{"formula": "Ni4B3", "sg": "C2/c", "xc": "r²SCAN", "L*": 78, "CIE a*": 0.00, "b* (CIELAB color)": 4, "CIELAB chroma C*": 4}
{"formula": "AcNiTcO6", "sg": "P312, No. 149", "xc": "HSE", "largest unsigned sphere-projected magnetic moment among nickel sites [μ_B]": 1.68}
{"formula": "TaAuAl", "sg": "I4mm, No. 107", "xc": "r²SCAN", "average net Bader charge per Ta atom [e]": 0.31, "average net Bader charge per Au atom [e]": -1.48, "average net Bader charge per Al atom [e]": 1.17}
{"formula": "Cs3Y3PuS8", "sg": "R-3m", "xc": "r²SCAN+rVV10", "local magnetic moment on Pu [μ_B]": 4.00}
{"formula": "Li3Cr2VO6", "sg": "C2/m", "xc": "r²SCAN+U", "E above hull [meV atom⁻¹]": 2, "theoretical density [g/cc]": 4.27}
{"formula": "Ca3MoN3", "sg": "P6_3/m, No. 176", "xc": "r²SCAN", "Ca 3d PDOS at EF (states/eV/Ca atom)": 0.28, "Mo 4d PDOS at EF (states/eV/Mo atom)": 0.66, "N 2p PDOS at EF (states/eV/N atom)": 0.11}
{"formula": "PoCl6F2", "sg": "P-1, No. 2", "xc": "r²SCAN+rVV10", "calculated bandgap energy [eV]": 0.86}
{"formula": "Ba2CaAu3Sn4", "sg": "P-4m2, No. 115", "xc": "r²SCAN", "absolute value of eQV_zz/h at the calcium nucleus [MHz]": 1.14, "highest nuclear quadrupole resonance frequency of calcium [MHz]": 0.244}
{"formula": "YScCSe", "sg": "P6_3mc, No. 186", "xc": "r²SCAN", "ΔHf [eV atom⁻¹]": -1.36}
{"formula": "BaGa2Al2", "sg": "I4/mmm, No. 139", "xc": "r²SCAN", "product of resistivity and electron mean free path along the least favourable axis [×10⁻¹⁶ Ω m²]": 30.3}
{"formula": "RbAsSe2", "sg": "C2/c, No. 15", "xc": "r²SCAN+rVV10", "pressure coefficient of the band gap dE_g/dP [meV/GPa]": -25.4, "calculated hydrostatic deformation potential of the gap (dE_g/dlnV) [eV]": 0.40, "calculated V(∂Eg^dir/∂V) [eV]": 0.50, "K [GPa]": 15.8}
{"formula": "BaPbHgO2Br2", "sg": "Cm, No. 8", "xc": "r²SCAN", "r2SCAN gap without SOC [eV]": 3.15}